[r2SCAN+rVV10] hydroxylated monoclinic ZrO2(-111), with 4.5 bridging OH per nm², Mg atom (bonded to 5 C, and to 2 O of the surface) of intact adsorbed MgCp2, coverage 0.75 per nm² (remark: partly dissociated, with a bond stretched by over 18%; a bond of the surface opens): shortest Mg-C bond distance = 2.32 Å, maximum bond distance r_max(Mg–C) = 2.54 Å, d_min(Mg_ads–O_surf) = 2.00 Å, longest Mg–O(surf) bond length = 2.10 Å, height h above the top non-H atom of the adsorbate-free slab = 1.2 Å